Computed values

| compound | symmetry | case | method | result |
|---|---|---|---|---|
| CrOCl | - | 2D form, biaxially strained in plane by +2.4% | revPBE | magnetic moment 1.0 Bohr magnetons per atom |
| ordered HfGe₀.₅Si₀.₅O₄ | Cmmm, No. 65 | - | PBEsol | volume per atom 11 Å³/atom |
| ordered K₁.₅Na₁.₅Bi | P6̄m2, No. 187 | - | PBE+rVV10L | calculated VBM–CBM gap 0.0 eV |
| thallium lead iodide (TlPbI₃) | Pm3̄m, No. 221 | - | PBE | orientationally averaged effective hole mass (harmonic average) 0.141 mₑ |